First-principles data

molybdenum [Im-3m], freestanding 1.18-nm-thick (111)-oriented thin film, 13 atomic layers thick, top surface covered by an ordered chlorine overlayer at 5.8 atoms nm⁻²; PBEsol on rescaled r2SCAN geometries (remark: this method missed its lab check on elements' work functions); work function (mean of the top and bottom faces) 4.26 eV
rearranged bare-surface C54-TiSi₂(001) with 15.3 N atoms per nm² adsorbed, in-plane supercell area: 1.57 nm2; RPBE//r2SCAN+rVV10 (remark: a rebuilt layer, which a real surface needn't reach); work function 4.20 eV; change in work function from the unmodified surface -0.10 eV